{"formula": "amorphous InGaZnO4 quenched at 3 K/ps", "case": "O atom (bonded to 1 In, 1 Ga and 1 Zn; 2.95 Å from the defect) at interstitial H (charge -1; as H on metal; nearest metals Zn at 1.6 Å, Zn at 1.8 Å, Ga at 3.0 Å, Zn at 3.4 Å and Zn at 3.4 Å)", "xc": "r2SCAN", "remark": "not checked against measurements; a learned potential made the glass; usually not the lowest form at this charge; includes a lasting rearrangement of the glass; without the cell's charged background, about 0.2 eV higher per unit of positive charge; with the core hole its sign may differ", "initial-state contribution to the O 1s binding energy shift from the average over O atoms in the defect-free film [eV]": 0.23, "initial-state ΔBE(O 1s) vs. the same atom without the defect [eV]": -0.08}